Simulation summary

t-phase ZrO2 (space group P42/nmc) with 6.25 cation% Ge, in-plane cell vectors of the polar phase's (001) plane scaled by 0% biaxial strain, own orientation of lowest energy, one special quasi-random Zr30Ge2O64 cell by r²SCAN+rVV10 -> effective CN of Ge 4.0, mean bond length at Ge sites 1.792 Å, effective CN of Zr 6.3, mean bond length at Zr sites 2.135 Å, effective CN of O 2.9, mean bond length at O sites 2.099 Å